PBEsol on r²SCAN+rVV10 geometries gives a free-standing (101) slab of tetragonal (P42/nmc) HfO2 with 6 cation layers (indexed on a 3.6 × 3.6 × 5.2 Å cell, 1×2 cell, bare, doped with 2 Al for Hf and 1 O vacancy per 89 Å² cell, dopants in the second cation layer) (remark: the same calculation in r2SCAN+rVV10 missed its lab check; the doped film is only metastable; the doped film is only metastable with the dopants in the middle) a dopant segregation energy referenced to the central layers of the film (negative values favour segregation) of -0.512 eV per Al. r²SCAN+rVV10 gives an isolated slab with 6 metal-atom layers built from bulk ferroelectric Pca21 ZrO2 in the (100) orientation (polar axis c, 1×2 cell, bare, doped with 1 Al for Zr and 1 interstitial H per 51 Å² cell, dopants in the outermost cation layer) (remark: this method missed its lab check; the doped film is only metastable; the doped film is only metastable with the dopants in the middle) a dopant segregation energy referenced to the central layers of the film (negative values favour segregation) of -1.577 eV per Al.